Simulation summary

Compound & System & Functional & Remark & Result \\
\hline
InGaZnO$_4$ (amorphous) & O atom (neighbours Zn at 2.02 Å (which has 4 O), In at 2.05 Å (5 O), In at 2.25 Å (5 O), In at 2.34 Å (6 O)), quenched structure 5, no defects, broadening of 1 eV, energy axis shifted so the ZnO peak matches experiment & LAK with a full core hole on r²SCAN geometries & not checked against measurements; a learned potential made the glass & O K-edge absorption intensity at the top of peak 1 of 3 (as a cross section) 1.11 Mb; O K-edge absorption cross section at the 2nd of 3 peaks 0.76 Mb; oxygen K-edge X-ray absorption cross section at peak 3 of 3 0.42 Mb \\
a-InGaZnO (In:Ga:Zn = 1:2:1) & O atom (neighbours Ga at 1.90 Å (which has 4 O), Zn at 1.99 Å (4 O), In at 2.13 Å (6 O), In at 2.20 Å (6 O)), quenched structure 4, no defects, broadening of 1 eV, energy axis shifted so the ZnO peak matches experiment & LAK with a full core hole on r²SCAN geometries & not checked against measurements; a learned potential made the glass & O K-edge absorption intensity at the top of peak 1 of 2 (as a cross section) 1.32 Mb; O K-edge absorption cross section at the 2nd of 2 peaks 0.79 Mb \\